DFT results

| formula | space group | functional | result |
|---|---|---|---|
| NaTiF5 | C2/c | r2SCAN+SOC | energy separation of the spin-split valence bands 0.00 meV; k-linear spin-splitting coefficient of the valence band 0.00 eV Å; conduction-band spin splitting Δc 0.00 meV; conduction-band spin-splitting constant α 0.00 eV Å |
| C13H9FN4O4 | P-1 | r2SCAN+rVV10 | CBM effective mass 8.50 m_0 |
| La3Pt | Pnma | r2SCAN | 11 component of the elastic stiffness tensor in Voigt notation 72.5 GPa; 12 component of the elastic stiffness tensor in Voigt notation 23.0 GPa; 13 component of the elastic stiffness tensor in Voigt notation 31.9 GPa; 22 component of the elastic stiffness tensor in Voigt notation 56.4 GPa; 23 component of the elastic stiffness tensor in Voigt notation 28.8 GPa; 33 component of the elastic stiffness tensor in Voigt notation 57.0 GPa |
| Y3CuAg | Cmcm | r2SCAN | ⟨q_Bader⟩(Y) 1.18 e; ⟨q_Bader⟩(Cu) -1.58 e; ⟨q_Bader⟩(Ag) -1.78 e |
| Co2MnO6 | P-1 | r2SCAN+U+rVV10 | V/N 10 Å³ per atom |
| Ba3B2Se6 | C2/m | HSE06 | calculated smallest valence-to-conduction band separation at the same k-point 2.66 eV; calculated band gap in the presence of spin-orbit coupling 2.54 eV |
| CsTlTcF6 | P42nm | r2SCAN | calculated smallest valence-to-conduction band separation at the same k-point 3.84 eV; calculated band gap in the presence of spin-orbit coupling 2.73 eV |
| Ag5TeO4 | C2/m | r2SCAN | Te–O nearest-neighbor distance 1.86 angstrom; Ag–O nearest-neighbor distance 2.26 angstrom; shortest Ag–Ag bond length 2.69 angstrom |
| Ca2Ru2SnSi | P4mm | r2SCAN | bare Drude plasma energy 1.92 eV; minimum unscreened plasma energy over polarizations 1.11 eV; lowest plasmon energy 15.46 eV; αs (opaque sample) 53 %; T_lum (film thickness 10 nm) 32 %; spectral width of the indefinite-permittivity range 0.00 eV |
| Cs4HfSe4 | I-42m | r2SCAN+rVV10 | mean Bader atomic volume of cesium 41.1 Å³; mean Bader atomic volume of hafnium 15.1 Å³; mean Bader atomic volume of selenium 47.5 Å³ |
| Sr5PdAu2 | I4/mcm | r2SCAN | electron occupation of the 4d subshell per palladium atom 9.7; DOS-weighted average of E − EF over occupied Pd 4d states -2.36 eV; electron occupation of the 5d subshell per gold atom 9.9; DOS-weighted average of E − EF over occupied Au 5d states -4.86 eV |
| RaPb2P2 | R-3m | r2SCAN+rVV10 | hydrostatic pressure coefficient of the energy gap 24.5 meV/GPa; calculated dE_g/d ln V -0.88 eV; calculated dE_g^dir/d ln V -0.88 eV; inverse volume compressibility 35.9 GPa |
| Hf3Ta3FeGa2 | P-62m | r2SCAN | electron occupation of the 5d subshell per hafnium atom 3.1; DOS-weighted average of E − EF over occupied Hf 5d states -1.85 eV; electron occupation of the 5d subshell per tantalum atom 3.9; DOS-weighted average of E − EF over occupied Ta 5d states -1.99 eV; electron occupation of the 3d subshell per iron atom 6.9; DOS-weighted average of E − EF over occupied Fe 3d states -2.30 eV |
| Ti2Mn2Ir2AlSi | P-4m2 | r2SCAN | Vzz at the Mn nucleus 6.34 ×10²¹ V/m²; (Vxx − Vyy)/Vzz at the Mn site 0.18; magnitude of CQ(Mn) 50.6 MHz; highest NQR transition frequency for Mn 15.1 MHz; Vzz at the Al nucleus 0.20 ×10²¹ V/m²; (Vxx − Vyy)/Vzz at the Al site 0.83 |
| Ca2NiPtP2 | Pmc21 | r2SCAN | 400–700 nm absorption cross section per volume of a sphere in water in the small-particle limit 14 μm²/μm³; 700–1350 nm absorption cross section per volume of a sphere in water in the small-particle limit 2.3 μm²/μm³ |
| Y3Ta2N6 | I4/mmm | r2SCAN | interband part of Im ε(ω) at a photon energy of 0.5 eV 1.9; interband part of Im ε(ω) at a photon energy of 0.75 eV 2.2; interband part of Im ε(ω) at a photon energy of 1 eV 2.7; interband part of Im ε(ω) at a photon energy of 1.25 eV 2.5; interband part of Im ε(ω) at a photon energy of 1.5 eV 2.6; interband part of Im ε(ω) at a photon energy of 2 eV 1.6 |